Task: estimate the DFT-PBE result for LiGeTaO5 in C2/c.
Answer: crystal density 5.47 g/cm³, energy relative to competing phases -22 meV/atom and atomisation energy per atom 5.95 eV atom⁻¹